Calculated properties

When thermal ALD of Mo on Mo(111) from Mo((CH3)3CN)2(N(CH3)2)2, then O3, then H2 (doses: 10 Pa for 2 s then 100 Pa for 10 s then 100 Pa for 10 s, with 5 s purges) is calculated with a mean-field microkinetic model on optB88-vdW//rev-vdW-DF2 (worse than guessing on published processes) (remark: this model missed its lab check; the model has no sink for the precursor's carbon, so any that stays limits growth; saturation is unsure, as dense layers rebuild the surface; self-limited growth), the net Mo deposition per ALD cycle at 400 °C is 2.4 atoms/nm².